compound  symmetry  case  functional  result
PdSbAs  Pmn2₁  +1.6% isotropic strain within the (001) plane  DFT (PBEsol)  electronic DOS in a window of about ±0.2 eV centered on the Fermi energy 0.401 states/eV per atom; E_strained − E_unstrained 6.236 meV/atom; average in-plane normal stress (+ tensile, − compressive) 2.958 GPa
In₂NbTi₃  P4/mmm  at p = 10 GPa  HSE06 hybrid DFT  electronic DOS in a window of about ±0.2 eV centered on the Fermi energy 0.383 states/eV per atom
PtSeTe  C2/m  +2.25% shear, axes [010] and [001]  DFT-LDA  electronic DOS in a window of about ±0.2 eV centered on the Fermi energy 0.395 states/eV per atom; E_strained − E_unstrained 1.959 meV/atom; shearing stress (τ) 1.265 GPa
ScYB₄  P6/mmm  -  r2SCAN meta-GGA  electronic DOS in a window of about ±0.2 eV centered on the Fermi energy 0.287 states/eV per atom; orientationally averaged unscreened plasma frequency 5.296 eV; in-plane Drude plasma frequency 5.450 eV; free-carrier plasma energy in the c direction 4.973 eV; bulk resistivity × MFP, directional mean 11.40 10⁻¹⁶ Ω m²; basal-plane ρλ 10.58 10⁻¹⁶ Ω m²
GaPdSc  P6̄m2  -  HSE06 hybrid DFT  electronic DOS in a window of about ±0.2 eV centered on the Fermi energy 0.423 states/eV per atom; average vF 5.816 10⁵ m/s; shear modulus (VRH average) 43.47 GPa; E_Hill 115.2 GPa; single-crystal elastic constant C11 211.5 GPa; single-crystal elastic constant C12 125.8 GPa
Zn₃Cu₂O₅  R3m  -  DFT (PBEsol)  electronic DOS in a window of about ±0.2 eV centered on the Fermi energy 0.555 states/eV per atom
WGe2  I4/mmm  -  HSE06 hybrid DFT  electronic DOS in a window of about ±0.2 eV centered on the Fermi energy 0.108 states/eV per atom
Hf4CuZnN2  P-6m2  -  r2SCAN meta-GGA  electronic DOS in a window of about ±0.2 eV centered on the Fermi energy 0.561 states/eV per atom
AuV  P4/nmm  lattice fixed to that of TiAu  r2SCAN+SOC  electronic DOS in a window of about ±0.2 eV centered on the Fermi energy 0.694 states/eV per atom; maximum atom-resolved spin moment 0.942 Bohr magnetons; maximum absolute site-resolved orbital moment m_orb 0.002 Bohr magnetons
MoZrN  P4/nmm  uniaxial ε_[110] = +1%, ε⊥ = 0  HSE06 hybrid DFT  electronic DOS in a window of about ±0.2 eV centered on the Fermi energy 0.335 states/eV per atom
HgTi₂  I4/mmm  -  r2SCAN meta-GGA  electronic DOS in a window of about ±0.2 eV centered on the Fermi energy 0.771 states/eV per atom; average vF 2.758 10⁵ m/s
SrRuSi3  I4mm  on the lattice of SrRuGe3  DFT (PBEsol)  electronic DOS in a window of about ±0.2 eV centered on the Fermi energy 0.568 states/eV per atom; orientationally averaged unscreened plasma frequency 3.968 eV; in-plane Drude plasma frequency 4.126 eV; free-carrier plasma energy in the c direction 3.631 eV; bulk resistivity × MFP, directional mean 15.72 10⁻¹⁶ Ω m²; basal-plane ρλ 14.61 10⁻¹⁶ Ω m²